According to r2SCAN, Ni2IrPd (No. 166) has an optical dielectric constant (real part, 633 nm) of -19 and an imaginary dielectric function ε_2(633 nm) of 25.
At the r2SCAN level, CsAmNb2O7 (No. 26) shows a volume of 15.3 Å^3/atom.
According to r2SCAN, EuMgNiH4 (No. 198) has a H 1s orbital occupancy per atom of 1.3 and a VBM-referenced center of mass of the occupied H 1s partial DOS of -5.88 eV.
According to r2SCAN, RbAlF4 (No. 140) has a m_e* (DOS) of 0.51 m₀, a conduction-band effective DOS at room temperature of 9.2e+18 cm⁻³, an energy offset of the second conduction band from the first of 2.03 eV, a hole effective mass m_h* of 36 m₀, a DOS effective mass m*_DOS (holes) of 21 m₀ and a 300 K effective density of valence-band states N_V of 2.5e+21 cm⁻³.